Calculated properties

## Zn2(NH2)F3 (Pnma, no. 62)
r2SCAN+rVV10 results
lowest optical vibration at Γ: 13 cm⁻¹
highest vibration at Γ, with the longitudinal shift: 3519 cm⁻¹
mean frequency of the polar vibrations: 107 cm⁻¹

## K2P2O5F2 (C2/c)
r2SCAN+rVV10 results
lowest optical vibration at Γ: 40 cm⁻¹
highest vibration at Γ, with the longitudinal shift: 1340 cm⁻¹

## CsBS2 (I4/mcm)
r2SCAN+rVV10 results
lowest optical vibration at Γ: 24 cm⁻¹
highest vibration at Γ, with the longitudinal shift: 1361 cm⁻¹

## SnICl (P21/c)
r2SCAN+rVV10 results
lowest optical vibration at Γ: 27 cm⁻¹
highest vibration at Γ, with the longitudinal shift: 264 cm⁻¹
least principal static permittivity: 17.67

## Li2HgBr4 (Pmn2_1, no. 31)
r2SCAN+rVV10 results
lowest optical vibration at Γ: 23 cm⁻¹
highest vibration at Γ, with the longitudinal shift: 371 cm⁻¹
mean frequency of the polar vibrations: 67 cm⁻¹

## NaAlSiO4 (Pc)
r2SCAN+rVV10 results
lowest optical vibration at Γ: 109 cm⁻¹
highest vibration at Γ, with the longitudinal shift: 1106 cm⁻¹

## RbPd2Se3 (P-3m1, no. 164)
r2SCAN+rVV10 results
lowest optical vibration at Γ: 47 cm⁻¹
highest vibration at Γ, with the longitudinal shift: 254 cm⁻¹

## K8Li5Be7AlF30 (Pmm2, no. 25)
r2SCAN+rVV10 results
lowest optical vibration at Γ: 66 cm⁻¹
highest vibration at Γ, with the longitudinal shift: 953 cm⁻¹

## BiThO3(IO3) (Pca21)
r2SCAN+D4 results
lowest optical vibration at Γ: 40 cm⁻¹
highest vibration at Γ, with the longitudinal shift: 782 cm⁻¹
least principal static permittivity: 18.45

## Tl2Sb2S (P31m, no. 157)
r2SCAN+rVV10 results
lowest optical vibration at Γ: -7 cm⁻¹
highest vibration at Γ, with the longitudinal shift: 223 cm⁻¹

## GaS (C2/m)
r2SCAN+D4 results
lowest optical vibration at Γ: 120 cm⁻¹
highest vibration at Γ, with the longitudinal shift: 366 cm⁻¹

## rhombohedral LaGaO3 (R-3c)
r2SCAN meta-GGA results
lowest optical vibration at Γ: 36 cm⁻¹
highest vibration at Γ, without the longitudinal shift: 719 cm⁻¹